Simulation summary

At the DFT-HSE06 level, B on Sn's site in Zn2SnO4 (P4122) (remark: a charge may not be stable; not checked against measurements) shows an emission FWHM at 300 K for electron capture in charge state 0 of 0.67 eV. At the optB88-vdW on rev-vdW-DF2 geometries level, an ordered monolayer of the phosphonic acid C10H6F17O3P (R-PO(OH)2 → RPO3* + H2, R = 1H,1H,2H,2H-perfluorodecyl) on bare Al(111) surface (molecular coverage 2.9 nm⁻², 1 per periodic cell) (remark: not checked against measurements; a thicker slab binds a little more weakly) shows a ΔE_rxn per molecule (vs uncoated surface + gas, negative if favourable) of -4.65 eV. According to DFT-r2SCAN, an O atom (bonded to 3 Ga; 2.45 Å from the defect) (the lower in shift of 2 such) at an O vacancy holding one H (charge -1; as H on metal; the missing O was bonded to 3 Ga; nearest metals Ga at 1.7 Å, Ga at 1.9 Å, Ga at 2.1 Å, Ga at 3.1 Å and Ga at 3.3 Å) in amorphous Ga2O3 (a-Ga2O3) (remark: not checked against measurements; a learned potential made the glass; metals trap two of the electrons; includes a lasting rearrangement of the glass; without the cell's charged background, about 0.2 eV higher per unit of positive charge; with the core hole its sign may differ) has an O 1s binding energy shift without final-state effects, relative to the O average in the defect-free film of 0.18 eV and an initial-state contribution to the O 1s binding energy shift, referenced to the same atom with no defect present of 0.04 eV. At the r2SCAN+rVV10 level, the reaction S(g) → S(surface) on S-covered Ru(10-10) at a coverage of 6.5 S atoms/nm², starting from the clean surface (surface unit cell of 0.92 nm²) (remark: this method missed its lab check; r2SCAN+rVV10's magnetism here may be an artefact) shows an integral reaction energy at this coverage, averaged from zero coverage of -5.96 eV. According to PBEsol ΔSCF on r2SCAN+rVV10 geometries, a surface Hf atom (bonded to 6 O, and to O of the adsorbate; 2.0 Å below the adsorbate-free surface's top heavy atom) beside intact adsorbed MeOH on hydroxylated monoclinic HfO2(-111), with 2.3 terminal OH, 2.3 bridging OH and 2.3 H2O per nm² (coverage 0.76 per nm²) (remark: its lab check passed, but had no case like this; less sure for a transition metal in a compound) has a Hf 4f7/2 relative binding energy (substrate line set to zero) of 0.26 eV. According to DFT-PBEsol, gadolinium-doped Hf0.5Zr0.5O2, antipolar orthorhombic phase (Pbca), 12.5% of cation sites doped, 3.12% of oxygen sites vacant as compensation (in-plane lattice fixed to the polar phase's (111) plane at +2% biaxial strain, most stable orientation of this phase, one Hf14Zr14Gd4O62 special quasirandom structure) (remark: not checked against measurements) has a shortest lattice parameter of the pseudocubic cell of 5.112 Å, an intermediate pseudocubic lattice constant of 5.166 Å and a longest pseudocubic lattice parameter of 5.273 Å. According to HSE06-D3(BJ) on r2SCAN+rVV10 geometries, a bilayer of α-In2Se3-type In2Te3 (fourfold side down) midway between AbBcA BaAcB and AbBcA CbBaC stacking (anion positions in capital letters, lowest atomic plane first) (remark: not checked against measurements; a layer's own planes slip at some shifts, so it may keep its form only by symmetry) has a potential step (top vacuum minus bottom vacuum) of -1982.4 mV. At the r2SCAN+rVV10 level, CH4 adsorbed on GaN(10-10) with one OH on each top Ga and one H on each top N (non-dissociative adsorption, θ = 1.01 nm⁻²) shows a shortest adsorbate-surface H(ads)···O(surf) contact (non-bonded) of 2.47 Å and a largest change in C-H bond length on adsorption of 0.003 Å. At the HISS level, a Si dangling bond (backed by three C) with N in place of the Si near the interface of SiO2 on the polar faces of 4H-SiC (model 3) (0.7 Å deep in 4H-SiC, interface 1, Si-face (0001) 4H-SiC/SiO2) (remark: one site in one model; shallow levels aren't counted) shows a stable charge state q at EF = EV (4H-SiC) of 1 e and a defect charge state with the Fermi level at the conduction band edge of 4H-SiC of -1 e. According to LC-ωPBE-D3(BJ)/SMD//B3LYP-D4, the Si-Si bond rupture of SiH2-Si under attack by OH⁻ (with N(CH3)4⁺) in aqueous solution, on an edge of a ten-atom cage of silicon with H caps, as on a (100) face (cluster model) (reactants plus 3 explicit H2O, preformed etchant complex conc. 1 M, associative mechanism) (remark: this method missed its lab check; no saddle was found, so a constrained structure stands in for it) has a free energy of the second transition state (Si–Si bond breaking) with respect to the isolated reactants at 25 °C of 56.7 kJ mol⁻¹. At the PBE0-D3(BJ) on r2SCAN+rVV10 geometries level, one He atom in amorphous Sc2O3 (at one cell's lowest site, centred 2.1 Å from the nearest atom of the undisturbed glass, closest contact He to Sc 2.14 Å) (remark: not checked against measurements; a learned potential made the glass) shows an E_sol (vs. free gas, < 0 if bound) of 0.55 eV. According to HISS, an interstitial C atom close to the interface between Al2O3 and 4H-SiC(0001) (4.4 Å into the 4H-SiC from interface 1, the Si face, (0001), of 4H-SiC against Al2O3, bonded to 1 C + 2 Si at charge +2, bonded to 1 C + 3 Si at charge -2, Fermi level at the VBM of 4H-SiC, against graphite) (remark: one site in one model; not checked against measurements) has a defect formation energy in charge state +2 of 3.56 eV, a defect formation energy in charge state +1 of 4.67 eV, a defect formation energy in charge state 0 of 6.49 eV, a defect formation energy in charge state -1 of 9.22 eV and a defect formation energy in charge state -2 of 12.46 eV. According to DFT-r2SCAN, an In atom (bonded to 6 O; 2.74 Å from the defect) at interstitial H (charge -1; as H on metal; nearest metals In at 1.9 Å, In at 2.7 Å, In at 2.9 Å, In at 3.1 Å and In at 3.2 Å) in amorphous In2O3 (a-In2O3) (remark: such values missed their lab check, which had only other elements; a learned potential made the glass; usually not the lowest form at this charge) has a ¹¹⁵In NMR quadrupolar coupling parameter C_Q of 205 MHz and an EFG tensor asymmetry of 0.56. At the RPBE//r2SCAN+rVV10 level, the removal of one surface atom as IrF4(g) on F-covered Ir(100) at a coverage of 13.6 F atoms/nm², starting from the clean surface (surface unit cell of 1.18 nm²) (remark: not checked against measurements; an upper bound) shows an E_removal (easiest site found, any ligands from the surface) of 1.46 eV. At the ωB97M-V/C-PCM//B3LYP-D4 level, the aqueous oxidation of the Si-H bond of Si(OSiH3)2(SiH3)-H (a cluster model of silicon's native oxide) by H2O2 with F⁻ (1 mol dm⁻³ preassociated etchant, 3 further water molecules treated explicitly, oxidation in more than one elementary step) (remark: this method missed its lab check) shows a relative Gibbs energy of the pre-reactive complex (25 °C, separated reactants as zero) of 39.8 kJ mol⁻¹, a ΔG‡(TS1) vs. separated reactants (Si–O formation + H transfer, 25 °C) of 50.3 kJ mol⁻¹, a relative Gibbs energy of the intermediate adduct (25 °C, separated reactants taken as zero) of 36.5 kJ mol⁻¹, a ΔG(25 °C) for separated reactants → TS2 (Si–H and O–O cleavage with H–O formation and H transfer) of 85.0 kJ mol⁻¹ and a relative Gibbs energy of the post-reaction complex (25 °C, separated reactants as zero) of -433.2 kJ mol⁻¹. According to DFT-PBEsol, a single Ge atom adsorbed on monolayer 1T-HfS2 (remark: not checked against measurements) has an atomic adsorption energy with respect to the isolated atom (negative means binding) of -2.869 eV.